Formula  Case  Functional  Remark  Distance from the attacked Si to the leaving H [Å]  Distance from the attacked Si to the molecule's O [Å]  Distance from the molecule's O to the transferred H [Å]  Distance from the leaving H to the transferred H [Å]
a-SiCN:H (39 at.% H, Si36N22C28H54)  reaction Si-H + CH3OH → Si-OCH3 + H2 of one molecule with one Si-H bond, at one 1.49 Å bond picked for a low transition state, with the attacked Si bonded to 1 H, 2 N and 1 C, and the leaving H to 1 Si, with the molecule beside it, before it reacts  r2SCAN+rVV10  the glass is a bond-switching model  1.49  3.87  0.97  1.86
Si44N62H26 model of a-SiN:H with 20% hydrogen content  reaction Si-H + H2O → Si-OH + H2 of one molecule with one Si-H bond, at one 1.48 Å bond picked as typical, with the attacked Si bonded to H at 1.48, N at 1.73, N at 1.74 and N at 1.81 Å, and the leaving H to 1 Si, with the molecule beside it, before it reacts  r2SCAN+rVV10  the glass is a bond-switching model  1.49  3.42  0.97  2.02